Simulation summary

formula	functional	remark	ΦBn [eV]	ΦBp [eV]
monolayer WS2 on Bi(0001)	r2SCAN+rVV10 with HSE06 band edges	this method failed a lab check: a barrier's change between two contacts, against spectra	0.352	1.715